Simulation summary

monoclinic Ba2SrIn2As2P2 [Cm] by HSE -> computed energy band gap 1.01 eV
rhombohedral Zr-Pd-Al compound ZrPd4Al3 [R-3m], (10-10) face, slab thickness = 6.3 Å by r²SCAN -> mean density of states in a window of roughly ±0.2 eV centred on EF 0.514 states/eV per atom
Ti3Zr2C2N3 [C2/m], (100) surface, 13.5 Å film by vdW-DF-cx -> mean density of states in a window of roughly ±0.2 eV centred on EF 0.372 states/eV per atom
trigonal cesium sodium manganese hydride Cs2NaMnH6 [P-3m1], (11-20) face, slab thickness = 6.2 Å by MS0 -> total magnetic moment per atom 0.20 μB/atom
Mg5In4Al [P4/mmm], (110) surface, 6.8 Å film by MS-PBEl -> WF 3.81 eV
rhombohedral lithium vanadium selenide LiVSe2 [R3m], (11-20) face, slab thickness = 13.4 Å by PBEsol+DMFT -> largest persistent d-electron local moment in the paramagnet 0.273 Bohr magnetons, max. instantaneous d moment 1.917 Bohr magnetons
Ti-Ag-In compound TiAgIn, slab model of the (11-20) surface, around 9 angstroms thick, outermost silver swapped out for mercury by r²SCAN -> mean density of states in a window of roughly ±0.2 eV centred on EF 0.834 states/eV per atom
SrAl [Cmcm], neutral Al vacancy (10-fold site), 32-atom cell by r2SCAN+D3(BJ)-ATM -> mean density of states in a window of roughly ±0.4 eV centred on EF 0.674 states/eV per atom
orthorhombic calcium copper platinum germanide Ca2Cu4PtGe3 [C222], Al substituting for Ge (4-fold site), site fraction 1/9 by HSE -> substitution energy -0.67 eV
Bi2Sb2Se3Te3, neutral Sb-on-Te antisite (3-fold site) in a sheet, 20-atom cell, from the pure elements by SevenNet-l3i5 (machine-learned potential) -> formation energy 0.69 eV
hexagonal strontium ruthenium oxide SrRu2O6 [P6_3/mcm] by GGA-PBEsol -> formation energy -1.51 eV per atom
Ga2TeS5 [P1] by GGA-PBEsol -> K0 20 GPa